Computed values

[linear response in r2SCAN] tantalum boride (TaB2) [R-3m, No. 166]: electron-phonon coupling λ in r2SCAN = 0.33
[linear response in r2SCAN] titanium tantalum molybdenum carbide (Ti2TaMoC4) [P2/m, No. 10]: electron-phonon coupling λ in r2SCAN = 0.80